Crystal; Case; Method; Remark; Result
amorphous InGaZnO4; "O atom (bonded to 1 In and 3 Zn; 3.56 Å from the defect) at interstitial H (charge -1; as a hydroxyl; nearest metals Ga at 2.7 Å, In at 2.8 Å, In at 2.8 Å, Zn at 2.9 Å and In at 2.9 Å)"; LAK on r2SCAN geometries; "such values missed their lab check; a learned potential made the glass; it may ionize in a larger cell; metals trap two of the electrons, and in HSE06 such forms are almost never as stable as charge +1"; nuclear quadrupole coupling constant C_Q of ¹⁷O -1.08 MHz
amorphous In-Zn-O with In:Zn = 1:1; "O atom (bonded to 3 In and 1 Zn; 3.20 Å from the defect) at interstitial H (charge +1; as a hydroxyl; nearest metals In at 2.3 Å, Zn at 2.5 Å, In at 2.6 Å, In at 2.6 Å and In at 2.9 Å)"; r²SCAN; "such values missed their lab check; a learned potential made the glass"; "nuclear quadrupole coupling constant C_Q of ¹⁷O 2.49 MHz; EFG asymmetry parameter η 0.82"